Computed values

formula  system  method  remark  segregation energy relative to the equivalent site in bulk RuAl (negative if bound), most stable site [eV]
substitutional Co on Al sites at the Σ3 (111)[1-10] STGB in CsCl-structured RuAl  boundary loaded with 1.62 solute atoms per nm²  PBEsol  not checked against measurements  -0.24